Calculations on CaLi2SiSe4 (I-4) with PBEsol yield a formation energy per atom of -1.07 eV atom⁻¹.